Relaxed structures from a DFT study of interstitial O in ZrO2 (P21/c)

They can include metastable forms and reference structures, such as a clean host or a free molecule. Learned potentials proposed many of the starting structures, and made any amorphous part.

A periodic cell (O97Zr48, charge -2), relaxed in HSE06:
145
Lattice="-4.2917 -10.4497 -5.2508 4.2917 -10.4497 5.2508 -11.1685 5.2249 5.2802" pbc="T T T"
Zr -3.381 -10.225 -3.7
O -4.954 -9.109 -2.722
O -4.497 -11.794 -2.455
O -4.495 -6.57 -2.485
O -2.611 -14.775 -1.827
O -2.619 -9.556 -1.824
O -7.762 -9.518 -1.8
O -2.611 -4.301 -1.844
Zr -6.065 -10.669 -1.461
Zr -6.04 -5.431 -1.507
Zr -3.802 -13.293 -1.067
Zr -3.808 -8.053 -1.072
Zr -8.961 -8.043 -1.075
O -2.095 -17.414 -0.803
O -2.096 -12.156 -0.776
O -12.425 -6.934 -0.776
O -2.102 -6.941 -0.791
O -7.264 -12.159 -0.736
O -7.26 -6.915 -0.75
O -2.215 -1.552 -0.467
O -0.22 -9.197 -0.169
O -0.22 -19.653 -0.091
O -5.368 -14.416 -0.102
O -0.251 -14.437 -0.146
O -10.533 -9.171 -0.125
O -5.381 -9.163 -0.08
O -10.531 -3.956 -0.116
O -5.344 -3.926 -0.143
O -0.244 -3.935 -0.114
O -10.093 -6.486 0.131
O -4.929 -11.721 0.155
O -4.932 -6.483 0.151
O -3.037 -13.968 0.806
O -8.227 -8.706 0.85
O -3.034 -8.741 0.798
O -13.361 -3.521 0.821
O -8.201 -3.494 0.798
O -3.026 -3.549 0.807
Zr -1.339 -18.081 1.107
Zr -6.498 -12.855 1.126
Zr -1.322 -12.823 1.115
Zr -1.294 -7.664 1.119
Zr -11.652 -7.609 1.106
Zr -11.657 -2.389 1.121
Zr -6.483 -2.38 1.112
Zr -6.517 -7.57 1.171
Zr -1.357 -2.39 1.198
Zr -4.239 -15.463 1.535
Zr 0.898 -15.449 1.504
Zr -9.4 -10.256 1.526
Zr -9.407 -4.98 1.53
Zr 0.911 -4.998 1.525
Zr -4.238 0.214 1.549
Zr -4.256 -10.211 1.554
Zr -4.249 -5.007 1.557
O -2.538 -16.598 1.848
O -2.568 -11.354 1.832
O -7.676 -11.348 1.833
O -7.696 -6.05 1.845
O -2.521 -6.157 1.859
O -12.847 -6.129 1.865
O -7.693 -0.893 1.851
O -2.575 -0.935 1.987
O -5.8 -14.343 2.519
O -0.649 -14.344 2.477
O -10.971 -9.104 2.495
O -5.841 -9.108 2.534
O -0.634 -9.118 2.511
O -10.989 -3.872 2.5
O -5.794 -3.862 2.513
O -0.642 -3.904 2.542
O -5.792 1.344 2.503
O -0.174 -6.581 2.75
O -5.352 -17.018 2.76
O -10.528 -11.816 2.766
O -5.369 -11.796 2.779
O -0.277 -11.808 2.761
O -10.509 -6.564 2.753
O -5.373 -6.559 2.781
O -10.526 -1.323 2.777
O -5.357 -1.331 2.773
O 1.762 -9.573 3.34
O -8.639 -14.785 3.436
O -3.467 -14.777 3.424
O -8.728 -9.726 3.446
O -3.49 -9.536 3.417
O -8.686 -4.291 3.43
O -3.45 -4.323 3.431
O -8.632 0.909 3.437
Zr -6.93 -15.896 3.73
Zr -1.763 -10.65 3.706
Zr -1.759 -5.479 3.734
Zr -6.926 -0.224 3.735
Zr -12.08 -10.687 3.751
Zr -6.936 -10.679 3.758
Zr -12.057 -5.445 3.761
Zr -12.088 -0.2 3.755
Zr -7.065 -5.47 3.876
Zr 0.544 -13.225 4.141
Zr -9.827 -8.116 4.102
Zr 0.498 -8.118 4.099
Zr -9.844 -13.307 4.171
Zr -4.665 -13.276 4.167
Zr -4.725 -8.043 4.178
O -7.963 -7.311 4.165
Zr -9.86 -2.795 4.182
Zr -4.674 -2.849 4.16
Zr -9.848 2.384 4.162
O -8.115 -12.209 4.471
O -2.969 -12.154 4.468
O -2.963 -6.949 4.476
O -8.112 -1.714 4.466
O -1.067 -9.175 5.125
O -6.198 -3.911 5.148
O -6.23 -9.222 5.16
O -10.943 -11.744 5.41
O -5.797 -11.733 5.405
O -0.645 -11.701 5.401
O -10.898 -6.551 5.381
O -5.725 -6.531 5.406
O -0.617 -6.507 5.376
O -5.794 -1.264 5.389
O -10.962 -1.237 5.397
O -10.943 3.925 5.444
O -8.119 -5.56 5.78
O -9.08 -8.782 5.983
O 1.282 -8.797 6.007
O -3.895 -8.747 6.057
O -3.898 -3.532 6.067
O -9.19 -3.298 6.134
O -9.071 1.72 6.056
Zr -2.201 -7.618 6.349
Zr -7.491 -7.507 6.321
Zr -7.37 -2.401 6.376
Zr -9.924 -5.156 6.724
Zr -5.132 -10.201 6.793
Zr -5.145 -5.013 6.789
O -8.56 -11.344 7.109
O -3.399 -6.128 7.103
O -8.523 -0.839 7.092
O -8.859 -6.728 7.673
O -6.671 -9.078 7.789
O -6.682 -3.881 7.789
O -6.255 -6.519 8.038
Zr -7.792 -5.537 9.094

A periodic cell (O97Zr48), relaxed in HSE06:
145
Lattice="-4.2917 -10.4497 -5.2508 4.2917 -10.4497 5.2508 -11.1685 5.2249 5.2802" pbc="T T T"
Zr -3.377 -10.23 -3.725
O -4.942 -9.111 -2.75
O -4.493 -11.797 -2.499
O -4.493 -6.575 -2.501
O -2.626 -14.789 -1.819
O -7.767 -9.555 -1.828
O -2.611 -9.558 -1.834
O -2.614 -4.329 -1.838
Zr -6.056 -10.674 -1.518
Zr -6.059 -5.455 -1.528
Zr -3.819 -13.289 -1.098
Zr -8.969 -8.067 -1.091
Zr -3.806 -8.063 -1.096
O -2.083 -17.422 -0.83
O -7.249 -12.162 -0.773
O -2.105 -12.173 -0.794
O -12.403 -6.942 -0.776
O -7.256 -6.943 -0.789
O -2.104 -6.947 -0.791
O -0.22 -19.636 -0.125
O -5.378 -14.417 -0.119
O -0.222 -14.405 -0.128
O -10.533 -9.188 -0.103
O -5.371 -9.186 -0.118
O -0.193 -9.19 -0.117
O -10.533 -3.96 -0.112
O -5.37 -3.968 -0.126
O -0.22 -3.933 -0.131
O -4.918 -11.724 0.132
O -10.076 -6.506 0.13
O -4.923 -6.506 0.132
O -3.054 -13.965 0.791
O -8.194 -8.748 0.79
O -3.033 -8.746 0.794
O -13.35 -3.516 0.813
O -8.179 -3.54 0.753
O -3.041 -3.532 0.798
Zr -1.332 -18.075 1.094
Zr -1.352 -12.857 1.1
Zr -6.485 -12.84 1.115
Zr -11.637 -7.612 1.124
Zr -6.488 -7.623 1.107
Zr -1.316 -7.622 1.096
Zr -11.642 -2.395 1.123
Zr -6.491 -2.404 1.111
Zr -1.333 -2.399 1.111
Zr -4.244 -15.464 1.524
Zr 0.914 -15.46 1.519
Zr -9.391 -10.221 1.546
Zr -4.238 -10.229 1.532
Zr -9.391 -5 1.525
Zr -4.234 -5.019 1.53
Zr 0.927 -4.991 1.514
Zr -4.243 0.214 1.54
Zr 0.864 -10.303 1.601
O -2.525 -16.574 1.819
O -2.535 -11.357 1.847
O -2.526 -6.146 1.846
O -7.687 -11.351 1.854
O -7.692 -6.152 1.85
O -12.831 -6.119 1.86
O -7.695 -0.927 1.871
O -2.539 -0.908 1.852
O -5.805 -14.339 2.511
O -0.65 -14.337 2.499
O -10.942 -9.09 2.534
O -5.805 -9.107 2.51
O -0.687 -9.131 2.53
O -10.963 -3.889 2.528
O -5.788 -3.892 2.496
O -0.649 -3.893 2.504
O -5.815 1.329 2.524
O -0.18 -6.583 2.738
O -5.354 -17.026 2.751
O -10.495 -11.808 2.771
O -5.357 -11.795 2.761
O -0.21 -11.8 2.759
O -10.504 -6.559 2.778
O -5.358 -6.569 2.766
O -10.499 -1.368 2.776
O -5.359 -1.35 2.774
O -8.581 -4.266 3.312
O -8.635 -14.781 3.429
O -3.47 -14.781 3.402
O -3.488 -9.559 3.433
O -8.614 -9.537 3.426
O -3.461 -4.337 3.422
O 1.651 -9.632 3.466
O -8.634 0.874 3.452
Zr -6.921 -15.903 3.734
Zr -12.072 -10.66 3.749
Zr -6.919 -10.677 3.743
Zr -1.785 -10.671 3.749
Zr -1.755 -5.465 3.727
Zr -6.921 -5.439 3.723
Zr -12.072 -5.454 3.756
Zr -12.071 -0.22 3.754
Zr -6.925 -0.24 3.756
Zr 0.487 -8.078 4.15
Zr -9.826 -13.293 4.176
Zr -4.671 -13.296 4.152
Zr 0.485 -13.3 4.165
Zr -9.822 -8.057 4.177
Zr -4.679 -8.061 4.168
Zr -9.831 -2.847 4.169
Zr -4.652 -2.848 4.155
Zr -9.821 2.39 4.171
O -8.12 -12.165 4.484
O -2.972 -12.165 4.476
O 2.183 -12.178 4.505
O -8.139 -6.894 4.508
O -2.963 -6.948 4.475
O -8.126 -1.754 4.519
O -6.235 -9.187 5.141
O -1.088 -9.19 5.149
O -6.184 -3.957 5.125
O -10.937 -11.722 5.401
O -5.785 -11.727 5.395
O -0.64 -11.731 5.392
O -10.956 -6.51 5.417
O -5.792 -6.502 5.396
O -0.625 -6.51 5.369
O -5.794 -1.273 5.405
O -10.976 -1.216 5.373
O -10.937 3.956 5.404
O -8.769 -4.045 5.767
O -9.046 -8.767 6.043
O 1.243 -8.734 6.05
O -3.906 -8.748 6.063
O -3.892 -3.513 6.06
O -9.074 1.752 6.075
Zr -7.355 -7.621 6.379
Zr -2.195 -7.627 6.361
Zr -7.325 -2.373 6.395
O -9.426 -2.99 6.501
Zr -5.101 -10.24 6.795
Zr -5.099 -5.006 6.783
O -8.543 -11.357 7.117
O -3.393 -6.128 7.095
O -8.448 -0.755 7.074
O -8.601 -6.242 7.206
O -6.662 -9.121 7.772
O -6.69 -3.892 7.765
O -6.211 -6.573 8.021
Zr -7.779 -5.482 9.023

A periodic cell (O97Zr48, charge +2), relaxed in HSE06:
145
Lattice="-4.2917 -10.4497 -5.2508 4.2917 -10.4497 5.2508 -11.1685 5.2249 5.2802" pbc="T T T"
Zr -3.375 -10.218 -3.728
O -4.957 -9.117 -2.772
O -4.487 -11.804 -2.507
O -4.5 -6.574 -2.507
O -2.611 -4.236 -1.853
O -2.635 -14.812 -1.809
O -7.774 -9.577 -1.836
O -2.625 -9.553 -1.846
Zr -6.058 -10.676 -1.517
Zr -6.099 -5.495 -1.533
Zr -3.813 -13.288 -1.082
Zr -8.976 -8.08 -1.093
Zr -3.814 -8.054 -1.097
O -2.086 -17.481 -0.857
O -7.253 -12.156 -0.769
O -2.1 -12.178 -0.798
O -7.264 -6.972 -0.792
O -12.412 -6.95 -0.768
O -2.11 -6.922 -0.779
O -0.164 -19.613 -0.152
O -5.38 -14.419 -0.107
O -0.229 -14.399 -0.126
O -10.542 -9.184 -0.103
O -5.367 -9.185 -0.122
O -0.226 -9.2 -0.122
O -10.547 -3.956 -0.096
O -5.428 -3.998 -0.12
O -0.255 -3.938 -0.117
O -4.916 -11.723 0.128
O -10.081 -6.498 0.142
O -4.932 -6.508 0.125
O -3.043 -3.503 0.726
O -3.068 -13.945 0.812
O -8.2 -8.749 0.797
O -3.028 -8.736 0.791
O -13.344 -3.491 0.831
O -8.221 -3.512 0.81
Zr -1.337 -18.07 1.097
Zr -1.363 -12.853 1.085
Zr -6.478 -12.828 1.114
Zr -11.637 -7.622 1.123
Zr -6.496 -7.621 1.112
Zr -1.333 -7.616 1.11
Zr -11.634 -2.386 1.146
Zr -6.525 -2.391 1.128
Zr -1.316 -2.452 1.176
Zr 0.907 -15.445 1.515
Zr 0.883 -10.313 1.463
Zr -9.391 -10.235 1.54
Zr -4.238 -10.222 1.525
Zr -9.403 -5.01 1.549
Zr -4.25 -5.012 1.524
Zr 0.919 -5.019 1.534
Zr -4.24 0.203 1.534
Zr -4.261 -15.448 1.553
O -2.531 -16.558 1.805
O -2.516 -11.325 1.827
O -12.851 -6.123 1.847
O -7.689 -6.123 1.848
O -2.541 -6.121 1.841
O -7.691 -11.363 1.863
O -2.55 -0.97 1.86
O -7.703 -0.906 1.864
O -0.698 -14.357 2.503
O -5.822 -14.327 2.527
O -10.967 -9.124 2.527
O -5.801 -9.104 2.512
O -0.531 -9.095 2.529
O -10.965 -3.885 2.537
O -5.81 -3.88 2.505
O -0.663 -3.875 2.52
O -5.818 1.321 2.518
O -0.212 -11.817 2.735
O -5.36 -17.029 2.763
O -10.512 -11.81 2.761
O -5.346 -11.785 2.761
O -10.523 -6.579 2.765
O -5.349 -6.561 2.752
O -0.23 -6.536 2.768
O -10.525 -1.348 2.793
O -5.363 -1.339 2.758
O -8.646 -14.789 3.435
O -3.499 -14.797 3.429
O -8.625 -9.553 3.426
O -3.462 -9.538 3.418
O -3.476 -4.301 3.393
O -8.645 -4.333 3.462
O -8.636 0.87 3.451
O 1.645 -9.794 3.642
Zr -12.069 -10.675 3.745
Zr -6.905 -10.662 3.737
Zr -1.789 -10.679 3.733
Zr -12.086 -5.447 3.73
Zr -6.92 -5.44 3.736
Zr -1.809 -5.432 3.738
Zr -6.919 -15.898 3.757
Zr -12.095 -0.211 3.755
Zr -6.918 -0.233 3.75
Zr 0.307 -13.366 4.129
Zr -4.691 -13.288 4.169
Zr -9.773 -13.241 4.182
Zr -9.821 -8.074 4.157
Zr -4.676 -8.052 4.156
Zr 0.389 -7.94 4.228
Zr -9.841 -2.839 4.19
Zr -4.676 -2.814 4.151
Zr -9.799 2.348 4.184
O 2.024 -11.978 4.375
O -2.973 -12.173 4.46
O -8.102 -12.143 4.503
O -8.122 -6.935 4.481
O -2.965 -6.94 4.48
O -8.126 -1.741 4.498
O 1.704 -10.655 4.788
O -6.24 -9.172 5.14
O -1.096 -9.199 5.14
O -6.229 -3.946 5.136
O -0.666 -11.765 5.378
O -10.953 -11.702 5.39
O -5.782 -11.716 5.401
O -10.938 -6.5 5.389
O -5.78 -6.489 5.374
O -0.639 -6.51 5.38
O -10.945 -1.27 5.417
O -5.788 -1.271 5.383
O -11.01 3.941 5.361
O -3.885 -3.512 6.032
O -9.062 -8.731 6.051
O -3.92 -8.737 6.066
O 1.187 -8.65 6.096
O -9.08 1.717 6.081
O -9.087 -3.526 6.175
Zr -7.348 -7.626 6.345
Zr -2.218 -7.643 6.385
Zr -7.356 -2.389 6.361
Zr -5.04 -4.999 6.739
Zr -5.116 -10.234 6.797
O -8.562 -11.333 7.127
O -8.492 -6.094 7.141
O -3.37 -6.115 7.092
O -8.54 -0.882 7.097
O -6.673 -9.106 7.78
O -6.647 -3.902 7.758
O -6.123 -6.595 7.998
Zr -7.483 -5.399 8.922

A periodic cell (O97Zr48), relaxed in HSE06:
145
Lattice="-4.2917 -10.4497 -5.2508 4.2917 -10.4497 5.2508 -11.1685 5.2249 5.2802" pbc="T T T"
Zr -3.388 -10.221 -3.727
O -4.956 -9.116 -2.749
O -4.497 -11.785 -2.499
O -4.518 -6.584 -2.505
O -2.625 -14.768 -1.837
O -2.629 -9.556 -1.832
O -7.768 -9.523 -1.821
O -2.721 -4.47 -1.794
Zr -6.069 -10.675 -1.496
Zr -6.069 -5.454 -1.517
Zr -3.818 -13.28 -1.094
Zr -8.972 -8.051 -1.078
Zr -3.823 -8.063 -1.095
O -2.122 -17.357 -0.764
O -2.11 -12.159 -0.785
O -2.095 -6.977 -0.796
O -12.427 -6.929 -0.766
O -7.266 -6.927 -0.762
O -7.281 -12.135 -0.725
O -0.212 -19.614 -0.138
O -5.384 -14.397 -0.116
O -0.232 -14.402 -0.122
O -10.537 -9.169 -0.103
O -5.384 -9.169 -0.101
O -0.231 -9.181 -0.124
O -10.542 -3.951 -0.104
O -5.375 -3.952 -0.126
O -0.193 -4.009 -0.094
O -4.927 -11.714 0.141
O -10.089 -6.489 0.147
O -4.927 -6.487 0.132
O -3.049 -13.96 0.796
O -8.204 -8.731 0.818
O -3.057 -8.732 0.805
O -13.355 -3.501 0.823
O -8.212 -3.512 0.801
O -3.042 -3.471 0.76
Zr -1.346 -18.067 1.103
Zr -6.497 -12.828 1.127
Zr -1.342 -12.831 1.104
Zr -11.654 -7.611 1.124
Zr -6.491 -7.607 1.119
Zr -1.348 -7.614 1.108
Zr -11.641 -2.386 1.127
Zr -6.516 -2.377 1.124
Zr -1.337 -2.378 1.11
Zr 0.904 -15.464 1.53
Zr -4.25 -15.448 1.536
Zr -4.247 -10.222 1.545
Zr 0.903 -10.193 1.507
Zr -9.404 -5.001 1.546
Zr -4.243 -4.985 1.523
Zr 0.902 -5.005 1.526
Zr -9.402 -10.219 1.557
Zr -4.247 0.215 1.557
O -2.534 -6.099 1.827
O -2.554 -16.588 1.854
O -7.698 -11.343 1.877
O -2.533 -11.343 1.85
O -12.85 -6.117 1.862
O -7.693 -6.12 1.857
O -7.708 -0.887 1.858
O -2.587 -0.959 1.967
O -5.812 -14.329 2.518
O -0.673 -14.316 2.508
O -10.967 -9.1 2.529
O -5.814 -9.098 2.529
O -0.666 -9.102 2.509
O -10.967 -3.877 2.528
O -5.81 -3.874 2.505
O -0.669 -3.857 2.504
O -5.81 1.344 2.514
O -5.364 -17.017 2.769
O -10.518 -11.788 2.781
O -5.363 -11.785 2.769
O -0.186 -11.783 2.766
O -10.518 -6.563 2.778
O -5.353 -6.554 2.756
O -0.215 -6.554 2.758
O -10.52 -1.332 2.776
O -5.38 -1.333 2.783
O 1.724 -9.433 3.324
O -8.633 -14.768 3.432
O -3.481 -14.774 3.426
O -3.484 -9.547 3.435
O -8.63 -4.317 3.427
O -3.473 -4.298 3.408
O -8.642 0.921 3.434
O -8.643 -9.55 3.46
Zr -6.931 -15.895 3.747
Zr -1.778 -10.669 3.748
Zr -6.925 -5.439 3.739
Zr -1.775 -5.435 3.735
Zr -6.934 -0.206 3.75
Zr -12.082 -10.665 3.76
Zr -6.924 -10.661 3.756
Zr -12.084 -5.445 3.754
Zr -12.095 -0.234 3.765
O 2.549 -12.685 4.029
Zr 0.449 -13.302 4.135
Zr -9.816 -13.267 4.179
Zr -4.683 -13.284 4.164
Zr 0.478 -8.053 4.151
Zr -9.837 -8.049 4.185
Zr -4.682 -8.048 4.169
Zr -9.835 -2.826 4.169
Zr -4.677 -2.821 4.169
Zr -9.852 2.397 4.183
O -8.115 -12.159 4.489
O -2.985 -12.161 4.47
O -8.119 -6.941 4.48
O -2.971 -6.926 4.467
O -8.128 -1.693 4.481
O 1.893 -11.63 4.764
O -1.085 -9.173 5.135
O -6.237 -3.943 5.139
O -6.252 -9.164 5.161
O -10.946 -11.719 5.407
O -5.791 -11.707 5.399
O -0.693 -11.717 5.405
O -10.948 -6.489 5.404
O -5.789 -6.485 5.381
O -0.641 -6.488 5.389
O -10.948 -1.292 5.41
O -5.799 -1.256 5.405
O -10.975 3.966 5.397
O 1.262 -8.78 6.022
O -9.059 -3.496 6.026
O -9.086 -8.703 6.109
O -3.913 -8.726 6.055
O -3.905 -3.509 6.054
O -9.064 1.723 6.07
Zr -7.364 -7.596 6.38
Zr -2.197 -7.614 6.362
Zr -7.362 -2.375 6.365
Zr -5.122 -10.21 6.804
Zr -5.092 -5.003 6.781
O -8.543 -11.335 7.098
O -3.389 -6.115 7.097
O -8.528 -6.043 7.064
O -8.555 -0.896 7.117
O -6.696 -9.092 7.793
O -6.666 -3.875 7.771
O -6.189 -6.543 8
Zr -7.741 -5.371 8.93

A periodic cell (O97Zr48), relaxed in HSE06:
145
Lattice="-4.2917 -10.4497 -5.2508 4.2917 -10.4497 5.2508 -11.1685 5.2249 5.2802" pbc="T T T"
Zr -3.379 -10.226 -3.71
O -4.946 -9.102 -2.727
O -4.495 -11.789 -2.487
O -4.485 -6.558 -2.5
O -2.614 -14.778 -1.83
O -7.776 -9.554 -1.795
O -2.616 -9.551 -1.821
O -2.606 -4.302 -1.848
Zr -6.056 -10.665 -1.5
Zr -6.058 -5.443 -1.517
Zr -3.815 -13.288 -1.092
Zr -8.969 -8.053 -1.071
Zr -3.814 -8.052 -1.087
O -2.107 -17.381 -0.767
O -7.247 -12.163 -0.767
O -2.117 -12.165 -0.786
O -12.411 -6.938 -0.76
O -7.252 -6.945 -0.775
O -2.103 -6.93 -0.789
O -0.224 -19.623 -0.107
O -5.382 -14.404 -0.109
O -0.215 -14.406 -0.131
O -10.533 -9.181 -0.097
O -5.384 -9.168 -0.095
O -0.217 -9.177 -0.121
O -10.532 -3.96 -0.1
O -0.224 -3.951 -0.121
O -5.369 -3.947 -0.117
O -4.923 -11.711 0.143
O -10.081 -6.493 0.148
O -4.921 -6.489 0.125
O -3.052 -13.966 0.796
O -3.046 -8.73 0.799
O -13.357 -3.511 0.829
O -8.191 -3.501 0.769
O -3.037 -3.513 0.798
O -8.218 -8.707 0.853
Zr -1.332 -18.061 1.114
Zr -6.482 -12.839 1.122
Zr -1.357 -12.831 1.119
Zr -11.643 -7.61 1.128
Zr -6.496 -7.6 1.125
Zr -1.33 -7.618 1.106
Zr -11.649 -2.393 1.132
Zr -6.494 -2.379 1.109
Zr -1.338 -2.383 1.122
Zr -4.245 -15.455 1.541
Zr 0.916 -15.439 1.518
Zr -4.254 -10.214 1.548
Zr -9.398 -4.972 1.531
Zr -4.224 -5.007 1.525
Zr 0.91 -5.002 1.531
Zr -9.397 -10.243 1.554
Zr 0.912 -10.239 1.552
Zr -4.242 0.227 1.552
O -7.675 -11.339 1.842
O -2.521 -6.119 1.841
O -7.661 -6.047 1.809
O -2.534 -16.573 1.852
O -2.548 -11.341 1.853
O -12.834 -6.122 1.875
O -7.687 -0.9 1.861
O -2.539 -0.898 1.872
O -5.807 -14.331 2.523
O -0.65 -14.328 2.5
O -10.974 -9.095 2.533
O -5.828 -9.096 2.537
O -0.65 -9.11 2.509
O -10.966 -3.881 2.533
O -5.798 -3.879 2.515
O -0.652 -3.883 2.513
O -5.807 1.346 2.524
O -5.321 -6.547 2.744
O -5.358 -17.017 2.773
O -10.528 -11.813 2.77
O -5.36 -11.785 2.771
O -0.221 -11.787 2.778
O -10.487 -6.562 2.79
O -0.204 -6.571 2.764
O -10.516 -1.333 2.782
O -5.359 -1.342 2.776
O -8.576 -4.211 3.348
O -8.638 -14.785 3.443
O -3.47 -14.77 3.422
O -3.483 -9.533 3.428
O 1.683 -9.527 3.424
O -3.474 -4.322 3.427
O -8.635 0.903 3.438
O -8.73 -9.699 3.481
Zr -6.924 -15.898 3.749
Zr -1.775 -10.659 3.744
Zr -6.873 -5.375 3.674
Zr -1.771 -5.449 3.742
Zr -12.078 -10.682 3.758
Zr -6.936 -10.688 3.76
Zr -12.079 -5.448 3.772
Zr -12.076 -0.214 3.759
Zr -6.923 -0.219 3.755
O -7.751 -7.464 4.055
Zr -9.833 -13.292 4.18
Zr -4.676 -13.28 4.163
Zr 0.483 -13.274 4.164
Zr -9.852 -8.081 4.159
Zr -4.693 -8.056 4.178
Zr 0.479 -8.055 4.167
Zr -9.823 -2.832 4.175
Zr -4.656 -2.821 4.174
Zr -9.827 2.391 4.181
O -8.104 -12.206 4.479
O -2.968 -12.146 4.476
O 2.17 -12.139 4.521
O -2.976 -6.933 4.48
O -8.131 -1.686 4.512
O -8.409 -6.409 4.787
O -1.086 -9.173 5.143
O -6.221 -3.944 5.137
O -6.202 -9.238 5.181
O -10.936 -11.716 5.407
O -5.788 -11.746 5.405
O -0.639 -11.71 5.4
O -10.994 -6.497 5.43
O -5.816 -6.488 5.391
O -0.638 -6.492 5.392
O -10.942 -1.267 5.413
O -5.787 -1.273 5.402
O -10.937 3.956 5.416
O -9.051 -8.7 6.035
O -9.039 -3.559 6.046
O -3.905 -8.731 6.065
O 1.247 -8.735 6.063
O -3.904 -3.505 6.069
O -9.058 1.711 6.071
Zr -7.346 -7.607 6.385
Zr -2.203 -7.615 6.37
Zr -7.355 -2.396 6.378
Zr -5.107 -10.234 6.801
Zr -5.105 -5 6.799
O -8.544 -11.328 7.102
O -3.398 -6.121 7.108
O -8.563 -0.917 7.129
O -8.597 -6.188 7.242
O -6.679 -9.086 7.779
O -6.674 -3.895 7.777
O -6.215 -6.564 8.027
Zr -7.786 -5.454 9.03

A periodic cell (O97Zr48, charge -1, net moment 1 μB), relaxed in HSE06:
145
Lattice="-4.2917 -10.4497 -5.2508 4.2917 -10.4497 5.2508 -11.1685 5.2249 5.2802" pbc="T T T"
Zr -3.377 -10.227 -3.704
O -4.947 -9.111 -2.722
O -4.494 -11.797 -2.469
O -4.488 -6.569 -2.488
O -2.611 -14.78 -1.83
O -2.612 -9.554 -1.828
O -7.765 -9.536 -1.801
O -2.602 -4.292 -1.844
Zr -6.058 -10.67 -1.477
Zr -6.049 -5.442 -1.512
Zr -3.806 -13.295 -1.078
Zr -8.962 -8.052 -1.078
Zr -3.806 -8.056 -1.078
O -2.1 -17.403 -0.781
O -2.106 -12.163 -0.779
O -12.422 -6.933 -0.769
O -7.255 -6.931 -0.764
O -2.096 -6.937 -0.787
O -7.255 -12.16 -0.746
O -0.196 -9.2 -0.159
O -0.215 -19.638 -0.09
O -5.373 -14.414 -0.105
O -0.246 -14.434 -0.133
O -10.532 -9.174 -0.113
O -5.376 -9.168 -0.087
O -10.529 -3.952 -0.115
O -5.358 -3.944 -0.123
O -0.23 -3.947 -0.118
O -4.923 -11.719 0.15
O -10.09 -6.49 0.136
O -4.923 -6.493 0.141
O -3.043 -13.974 0.799
O -8.216 -8.716 0.838
O -3.026 -8.749 0.791
O -3.032 -3.552 0.815
O -13.351 -3.521 0.822
O -8.188 -3.508 0.762
Zr -1.332 -18.076 1.115
Zr -6.488 -12.847 1.125
Zr -1.342 -12.837 1.123
Zr -1.302 -7.65 1.11
Zr -11.65 -7.611 1.111
Zr -6.503 -7.589 1.145
Zr -11.65 -2.387 1.126
Zr -6.493 -2.383 1.118
Zr -1.35 -2.395 1.171
Zr -4.241 -15.465 1.535
Zr 0.909 -15.445 1.517
Zr 1.076 -10.328 1.5
Zr -9.393 -10.243 1.537
Zr -9.401 -4.972 1.521
Zr 0.916 -5.004 1.526
Zr -4.25 -10.214 1.55
Zr -4.239 -5.019 1.553
Zr -4.235 0.214 1.55
O -2.559 -11.359 1.843
O -7.679 -11.346 1.846
O -7.686 -6.066 1.826
O -2.534 -16.593 1.851
O -2.522 -6.157 1.856
O -12.84 -6.131 1.869
O -7.699 -0.907 1.863
O -2.56 -0.927 1.944
O -5.8 -14.339 2.519
O -0.651 -14.346 2.496
O -0.598 -9.15 2.474
O -10.974 -9.106 2.515
O -5.829 -9.106 2.533
O -10.979 -3.879 2.508
O -5.795 -3.876 2.52
O -0.643 -3.907 2.529
O -5.795 1.34 2.506
O -5.35 -17.02 2.766
O -10.519 -11.816 2.774
O -5.363 -11.789 2.774
O -0.249 -11.813 2.774
O -10.497 -6.563 2.777
O -5.359 -6.564 2.765
O -0.188 -6.594 2.756
O -10.519 -1.329 2.781
O -5.36 -1.339 2.778
O -8.611 -4.207 3.337
O -8.632 -14.781 3.437
O -3.464 -14.773 3.415
O -3.472 -9.53 3.412
O 1.738 -9.549 3.385
O -3.458 -4.331 3.436
O -8.629 0.912 3.432
O -8.7 -9.659 3.451
Zr -6.923 -15.899 3.738
Zr -1.765 -10.663 3.721
Zr -1.758 -5.473 3.738
Zr -6.925 -0.224 3.744
Zr -12.084 -10.695 3.759
Zr -6.93 -10.676 3.758
Zr -12.066 -5.45 3.765
Zr -6.978 -5.413 3.77
Zr -12.079 -0.206 3.758
Zr -9.872 -8.11 4.13
Zr 0.499 -8.101 4.125
Zr -9.835 -13.304 4.178
Zr -4.665 -13.279 4.158
Zr 0.502 -13.265 4.174
Zr -4.704 -8.047 4.177
O -7.949 -7.278 4.194
Zr -9.834 -2.815 4.173
Zr -4.662 -2.84 4.168
Zr -9.84 2.387 4.162
O -8.118 -12.19 4.48
O -2.967 -12.147 4.474
O -2.961 -6.947 4.479
O -8.121 -1.692 4.502
O 2.108 -12.076 4.696
O -1.069 -9.179 5.118
O -6.202 -3.92 5.149
O -6.232 -9.207 5.162
O -10.938 -11.735 5.413
O -5.794 -11.728 5.403
O -0.645 -11.714 5.409
O -10.946 -6.546 5.407
O -5.73 -6.518 5.399
O -0.622 -6.505 5.383
O -8.241 -5.69 5.433
O -10.945 -1.259 5.408
O -5.782 -1.263 5.398
O -10.938 3.934 5.433
O 1.271 -8.778 6.033
O -9.077 -8.742 6.01
O -3.891 -8.753 6.052
O -3.893 -3.52 6.068
O -9.101 -3.425 6.114
O -9.061 1.709 6.056
Zr -7.428 -7.533 6.327
Zr -2.196 -7.621 6.355
Zr -7.347 -2.394 6.384
Zr -5.123 -10.207 6.796
Zr -5.113 -5.011 6.791
O -8.552 -11.338 7.112
O -3.389 -6.13 7.107
O -8.539 -0.88 7.117
O -8.763 -6.508 7.546
O -6.673 -9.076 7.778
O -6.688 -3.904 7.777
O -6.234 -6.53 8.024
Zr -7.787 -5.51 9.083
